HSE12s predicts that the (100) facet of niobium vanadium germanide Nb4VGe3 (I4/mcm, tetragonal) (10.0 Å slab) (remark: doubtful: it includes the strain energy of another functional's geometry) has a γ_surf of 2.7 J m⁻².
hybrid DFT (HSE06) predicts that the (100) surface of Nb7Mo (I4/mmm) (9.2 Å film) (remark: doubtful: it includes the strain energy of another functional's geometry) has a γ_surf of 2.3 J m⁻².
DFT (r2SCAN) predicts that the (10-10) facet of La-Pd-Zn compound La2Pd3Zn6 (P-62m, hexagonal) (13.2 Å slab) has a γ_surf of 1.1 J m⁻².
PET-MAD-S 1.6 (machine-learned potential) predicts that the (0001) facet of Ta-Rh compound TaRh3 (R-3m, rhombohedral) (17.7 Å slab) has a γ_surf of 2.6 J m⁻².
DFT (PBEsol) predicts that the (10-11) facet of W-Cr compound W7Cr6 (R-3m, rhombohedral) (8.2 Å slab) has a γ_surf of 3.6 J m⁻².
hybrid DFT (HSE06) predicts that the (100) facet of Zr-Pd compound ZrPd3 (I4/mmm, tetragonal) (4.0 Å slab) (remark: doubtful: it includes the strain energy of another functional's geometry) has a γ_surf of 1.9 J m⁻².
hybrid DFT (HSE06) predicts that the (11-20) facet of hafnium zirconium titanium nitride Hf2ZrTiN4 (P3m1, trigonal) (7.7 Å slab) (remark: doubtful: it includes the strain energy of another functional's geometry) has a γ_surf of 2.6 J m⁻².
DFT (PBEsol) predicts that the (100) surface of TiMoN (P4/nmm) (4.6 Å film) has a γ_surf of 3.0 J m⁻².
r2SCAN+SOC gives the (10-10) surface of IrAl2 (P-62m) (18.4 Å film) (remark: doubtful: it includes the strain energy of another functional's geometry) a γ_surf of 2.0 J m⁻².
hybrid DFT (HSE06) predicts that the (10-10) K2CsAt3 surface (P-3m1, trigonal) (18.1 Å slab) has a γ_surf of 0.2 J m⁻².
hybrid DFT (HSE06) predicts that the (100) facet of lanthanum palladium gallium silicide LaPdGa2Si (Imm2, orthorhombic) (8.4 Å slab) (remark: doubtful: it includes the strain energy of another functional's geometry) has a γ_surf of 1.2 J m⁻².
DFT (r2SCAN) predicts that the (100) facet of uranium iridium silicide UIr2Si2 (P4/nmm, tetragonal) (8.1 Å slab) (remark: not the ground state; doubtful) has a γ_surf of 1.8 J m⁻².
DFT (PBEsol) predicts that the (010) facet of Ag-Cu-Au-Sn compound AgCu2AuSn2 (Cmcm, orthorhombic) (12.6 Å slab) has a γ_surf of 0.7 J m⁻².
DFT (PBEsol) predicts that the (110) facet of barium tin oxide BaSn2O3 (C2/c, monoclinic) (5.0 Å slab) has a γ_surf of 0.3 J m⁻².
r2SCAN+D3(BJ)-ATM gives the (110) facet of Ti-In-Ga compound Ti5In4Ga (P4/mmm, tetragonal) (8.3 Å slab) a γ_surf of 1.6 J m⁻².
DFT (r2SCAN) gives the (11-20) facet of Ti-Ta-Nb-Mo compound TiTa2NbMo4 (R-3m, rhombohedral) (6.8 Å slab) a γ_surf of 2.8 J m⁻².
r2SCAN+D3(BJ) predicts that the (001) BiBO3 surface (P21/c, monoclinic) (7.9 Å slab) has a γ_surf of 0.7 J m⁻².
DFT (PBEsol) predicts that the (10-10) facet of La-Ir compound La2Ir (P-3m1, trigonal) (7.3 Å slab) has a γ_surf of 1.0 J m⁻².
EAM (force field) gives the (11-20) facet of Co-Pd-Ni compound Co2Pd2Ni (R3m, rhombohedral) (3.9 Å slab) a γ_surf of 1.9 J m⁻².
hybrid DFT (HSE06) gives the (100) surface of Fe3Pt4Ni2 (C2/m) (11.8 Å film) (remark: doubtful: it includes the strain energy of another functional's geometry) a γ_surf of 1.9 J m⁻².
MACE-MPA-0 (machine-learned potential) gives the (100) facet of Ti-Ru-Ni-Al compound Ti2Ru3Ni2Al3 (C2/m, monoclinic) (11.9 Å slab) a γ_surf of 2.3 J m⁻².
PET-OMat-S (machine-learned potential) predicts that the (001) facet of yttrium iron carbide Y2FeC2 (C2/m, monoclinic) (11.3 Å slab) has a γ_surf of 1.7 J m⁻².
DFT (r2SCAN) predicts that the (11-20) Sn2Pb3Se2Te3 surface (R3m, rhombohedral) (4.4 Å slab) has a γ_surf of 0.2 J m⁻².
DFT (PBEsol) predicts that the (001) surface of Ti4NiAl7 (Immm) (18.0 Å film) has a γ_surf of 1.9 J m⁻².
DFT (r2SCAN) gives the (100) facet of V-Ru compound V7Ru (I4/mmm, tetragonal) (4.2 Å slab) a γ_surf of 2.9 J m⁻².
DFT (PBEsol) predicts that the (100) facet of lanthanum zinc rhodium germanide LaZnRhGe2 (I-4m2, tetragonal) (6.2 Å slab) has a γ_surf of 1.4 J m⁻².
hybrid DFT (HSE06) predicts that the (100) surface of BaPtPdIn2 (P4/nmm) (7.1 Å film) (remark: doubtful: it includes the strain energy of another functional's geometry) has a γ_surf of 0.7 J m⁻².
hybrid DFT (HSE06) gives the (100) surface of Ta5Mo4 (I4/mmm) (9.6 Å film) (remark: doubtful: it includes the strain energy of another functional's geometry) a γ_surf of 3.7 J m⁻².
hybrid DFT (HSE06) gives the (11-20) facet of magnesium silver germanide Mg4Ag3Ge (R-3m, rhombohedral) (11.6 Å slab) (remark: doubtful: it includes the strain energy of another functional's geometry) a γ_surf of 0.7 J m⁻².
hybrid DFT (HSE06) gives the (110) facet of La-Ag-Sn compound La5Ag4Sn (P4/mmm, tetragonal) (10.5 Å slab) (remark: doubtful: it includes the strain energy of another functional's geometry) a γ_surf of 0.7 J m⁻².
r2SCAN+SOC predicts that the (100) surface of SrAg3Ga2 (C2/m) (14.8 Å film) (remark: doubtful: it includes the strain energy of another functional's geometry) has a γ_surf of 0.8 J m⁻².
DFT (r2SCAN) predicts that the (11-20) facet of chromium gallium carbide Cr2GaC (R3m, rhombohedral) (7.1 Å slab) (remark: doubtful: it includes the strain energy of another functional's geometry) has a γ_surf of 1.9 J m⁻².